Computed values

We ran DFT (r2SCAN) on interstitial F at the coincidence interface of tetragonal MoSi2(110) with O-terminated α-quartz SiO2(0001) (most favourable interstitial site, a single solute atom per 1.59 nm², 9:7 in-plane cell ratio, misoriented by 19°, SiO2 strained 4.4%/4%) (remark: not checked against measurements; an idealized interface, with no sites tried inside the SiO2; the partner has distorted) and found that its E_segr vs interstitial solute in bulk MoSi2 (<0 = bound) is -6.72 eV.